Calculated properties

bare TiN(100) surface versus an amorphous SiO2 surface with 4.1 OH per nm², initial uptake of (2,4-dimethylpentadienyl)(ethylcyclopentadienyl)ruthenium after the inhibitor ethanol (100 Pa; a full layer wherever it stays), under 10 Pa of precursor by transition-state theory on rev-vdW-DF2//r2SCAN+rVV10 (no better than guessing on published processes) (remark: this method missed its lab check on sticking probabilities; first steps on ideal surfaces, not a film's selectivity; one patch of a glass that a learned potential made; the slab has a lower form; this approach missed its lab check on selectivity; uptake on SiO2 is rough; uptake on TiN(100) is rough) → log₁₀(r(TiN(100))/r(SiO2)), T = 250 °C -57.2, log₁₀(r(TiN(100))/r(SiO2)), T = 350 °C -49.0